Simulation summary

Task: estimate the dielectric-dependent range-separated hybrid r²SCAN result for substitutional defect As_S in an unsupported 2H-WS2 sheet one monolayer thick (remark: such values missed their lab check).
Answer: (0/−) thermodynamic transition level above the valence band edge 0.96 eV, (0/−) thermodynamic transition level below the conduction band edge 1.97 eV and absolute (0/-1) transition level (vacuum level = 0) -5.47 eV